Simulation summary

MnP-type NiSi was studied in DFT-r2SCAN, where its density of states within about 0.2 eV of the Fermi level equals 0.260 states/eV per atom.
PtPd3Si4 in Pm was studied in DFT-PBE, where its density of states within about 0.2 eV of the Fermi level equals 0.290 states/eV per atom.
Within DFT-PBEsol, ordered Sn0.5Ge0.5 in Imm2 (uniaxial strain ε = -1% along [010]) is found to have a density of states within about 0.2 eV of the Fermi level of 0.089 states/eV per atom, an energy relative to the unstrained cell of 0.727 meV/atom and a uniaxial stress, positive in tension of -0.777 GPa.
Within AM05, Mg2CuZnO4 in P4mm (lattice fixed to that of Mg2CdZnO4) is found to have a density of states within about 0.2 eV of the Fermi level of 0.435 states/eV per atom and a largest spin moment on one atom of 0.001 μB.
FePtNi6 in P4/mmm was studied in DFT-PBEsol, where its density of states within about 0.2 eV of the Fermi level equals 1.250 states/eV per atom, its spin polarisation near the Fermi level equals -61.55 % and its largest spin moment on one atom equals 2.808 μB.
NbMoAl4 in F222 (at 10 GPa) was studied in DFT-PBE, where its density of states within about 0.2 eV of the Fermi level equals 0.782 states/eV per atom.
Within LAK, HfNb2N3 in P-3m1 is found to have a density of states within about 0.2 eV of the Fermi level of 0.410 states/eV per atom.
L12 NiPt3 in Pm-3m was studied in DFT-PBEsol (remark: not the ground state), where its density of states within about 0.2 eV of the Fermi level equals 1.590 states/eV per atom, its mean Fermi velocity equals 2.971 10⁵ m/s, its spin polarisation near the Fermi level equals -43.81 % and its largest spin moment on one atom equals 0.751 μB.
Within DFT-r2SCAN, Nb2SiN in P4/mmm (applied [110]–[001] shear of +2.25%) is found to have a density of states within about 0.2 eV of the Fermi level of 0.577 states/eV per atom, a mean Fermi velocity of 5.801 10⁵ m/s, an energy relative to the unstrained cell of 1.681 meV/atom and a shear stress of 1.728 GPa.
Ba2TiMoO6 in Fm-3m was studied in DFT (LDA), where its density of states within about 0.2 eV of the Fermi level equals 0.309 states/eV per atom.
ScTaV2Re2 in Imm2 (at 12 GPa) was studied in DFT-PBEsol, where its density of states within about 0.2 eV of the Fermi level equals 0.450 states/eV per atom.
Sn2CGe in R3m (-1% equibiaxial strain in (10-10)) was studied in DFT-PBE, where its density of states within about 0.2 eV of the Fermi level equals 0.184 states/eV per atom, its mean Fermi velocity equals 4.310 10⁵ m/s, its energy relative to the unstrained cell equals 1.833 meV/atom and its mean in-plane stress, positive in tension equals -1.273 GPa.
Within DFT-PBE, RuFeZn2 in P4/mmm (at 6 GPa) is found to have a density of states within about 0.2 eV of the Fermi level of 0.686 states/eV per atom, a mean Fermi velocity of 3.859 10⁵ m/s, a spin polarisation near the Fermi level of -50.87 % and a largest spin moment on one atom of 2.533 μB.
MgIn3 in Pm-3m was studied in vdW-DF-cx, where its density of states within about 0.2 eV of the Fermi level equals 0.393 states/eV per atom and its mean Fermi velocity equals 12.65 10⁵ m/s.
CSi9 in R3m was studied in DFT-PBE, where its density of states within about 0.2 eV of the Fermi level equals 0.049 states/eV per atom.
Within DFT-PBE, Ge2Al2Te5 in P-3m1 (remark: doubtful) is found to have a density of states within about 0.2 eV of the Fermi level of 0.151 states/eV per atom.